Compound & Space group & System & Functional & Remark & Result \\
\hline
β-Ga$_{2}$O$_{3}$ & - & point defect S$_{O}$, 3-coordinated O site shared by two Ga octahedra, 1×10²⁰ uncharged defects per cm³, orientational average & r²SCAN + T-matrix and Boltzmann transport & this method missed its lab check; probably a little high, from the phonon mesh & reduction in lattice thermal conductivity at room temperature 7.2 %; added lattice thermal resistivity Δ(1/κ$_{L}$) at room temperature 4.1 m K/kW \\
outward migration of boron at Cu(111) & - & boron at 2.0 atoms per nm², moving from its lowest energy minimum at depths of 2.15 to 4.3 Å to its lowest at depths up to 2.15 Å & RPBE + harmonic transition-state theory on rescaled rev-vdW-DF2 geometries and vibrations & not checked against measurements & lg(k/s⁻¹) at 200 °C 3.5; lg(k/s⁻¹) at 300 °C 5.2; lg(k/s⁻¹) at 400 °C 6.4 \\
gaseous NbBr4⁻ & - & triplet, anion of: niobium tetrabromide & ωB97X-D3(BJ) & - & Nb–Br distance (center to ligand) 2.502 Å; smallest Br–Nb–Br bond angle 109 degrees; maximum bond angle θ(Br-Nb-Br) 110 degrees \\
polar orthorhombic (Pca21) ZrO$_{2}$ with Mg on 3.12% of the cation sites and compensating vacancies on 1.56% of the O sites & - & ε$_{biax}$ = +1%, (111) film, one Zr$_{31}$MgO$_{63}$ SQS, monodomain, axes: 1 long, 3 along P (P = 0 in fluorite) & r²SCAN & not checked against measurements & clamped-film piezoelectric coefficient d$_{33}$,f along the film normal -1.46 pm/V \\
rutile-phase TiO$_{2}$ containing 2 Sb in place of Ti and 2 N in place of O per 8 formula units & - & energetically preferred among the configurations studied, free of stress, space group No. 44 (Imm2), a ≤ b (ideal rutile host axes) & r²SCAN+rVV10 & not checked against measurements; functionals disagree on whether it's polar; the cell is polar, so this may be a frozen ferroelectric's response; undoped rutile TiO2 comes out much too soft; includes local shifts around the defects & ionic polarisation (point-charge model, formal valences) 7.3 μC/cm2 \\
free pair of neutral bromine and osmium atoms & - & lowest state found, referenced to the free atoms & scalar-relativistic PBE0 & not checked against measurements & pair interaction energy at an interatomic distance of 0.8 Å 550.7 eV; pair interaction energy at an interatomic distance of 0.9 Å 339.9 eV; pair interaction energy at an interatomic distance of 1 Å 212.6 eV \\
O at an interstitial site in amorphous In-Ga-Zn oxide (In:Ga:Zn = 2:1:3 at. ratio) & - & at a site where it rests at charge 0 as a peroxide ion, with O bonded to In at 2.15 Å, In at 2.27 Å, and O bonded to Zn at 1.93 Å, Zn at 2.07 Å & r²SCAN & a learned potential made the glass; not checked against measurements, and a related check on crystals missed; a single hole may be bound too weakly; one site in one model & (-1/0) charge transition level below the CBM 0.41 eV; (-2/-1) charge transition level below the CBM 0.55 eV; (-1/0) charge transition level above the VBM 0.52 eV; (-2/-1) charge transition level above the VBM 0.37 eV \\
tetragonal KNbO$_{3}$(001) thin film (space group P4mm) with aluminum (001) top and bottom electrodes shorted together & - & 17 cation planes thick, ending in KO, fcc Al strained to fit the film, abrupt single-domain model, planes counted from the interface that the polarization points away from & r²SCAN+rVV10 & not checked against measurements; an electrode reconstructed & DOS at the Fermi level in cation layer 1 0.0062 per eV per cation; DOS at the Fermi level in cation layer 2 0.048 per eV per cation; DOS at the Fermi level in cation layer 3 0.00054 per eV per cation; DOS at the Fermi level in cation layer 4 0.026 per eV per cation; DOS at the Fermi level in cation layer 5 0.00071 per eV per cation; DOS at the Fermi level in cation layer 6 0.081 per eV per cation \\
Al$_{3}$YN$_{4}$ & Cm & point defect La$_{Y}$, ordered phase of the alloy, optimal growth conditions for incorporation, chemical potentials of -2.05 eV (La) and -2.89 eV (Y) relative to their elemental references & r²SCAN with HSE06 band edges & the host itself is unstable; the chemical potentials are unsure; not checked against measurements & formation energy E$_{f}$ of the defect with charge +2 for a Fermi level at the top of the valence band 0.92 eV; formation energy E$_{f}$ of the defect with charge 0 for a Fermi level at the top of the valence band 0.97 eV; ΔH$_{f}$ (E$_{F}$ = E$_{VBM}$ + E$_{g}$/2) 0.97 eV \\
Cl2 adsorbed on bare Ti(0001) & - & coverage 0.84 per nm², reacted: split into 2 × Cl (on Ti), 1 Cl-Cl bond opened & RPBE & the same calculation in r2SCAN+rVV10 missed its lab check; the slab's magnetism is unchecked & energy change on reactive adsorption of the gas-phase molecule (negative if exothermic) -6.57 eV \\
cleavage of the Si(NH$_{2}$)$_{2}$–Cl bond in gas-phase SiCl(NH$_{2}$)$_{2}$ & - & - & CCSD(T)//ωB97X-D3(BJ) & not checked against measurements & bond dissociation energy D_0 2.69 eV \\
CF$_{3}$COOH on Si(100)-(2×1) with each dimer atom capped by a single H & - & undissociated, 0.85 molecules/nm² & r²SCAN+rVV10 & at best metastable, as a reacted form is lower in r2SCAN+rVV10 & deformation energy of the surface 0.03 eV; adsorbate preparation energy 0.03 eV; interaction energy between the distorted adsorbate and distorted surface -0.40 eV; dispersion component of the adsorption energy from the nonlocal correlation functional -0.22 eV \\